Computed values

Q: What does PBE0 give for Cd1 S3 Zn2 (I-4m2, no. 119)?
A: The calculated smallest direct gap is 3.436 eV.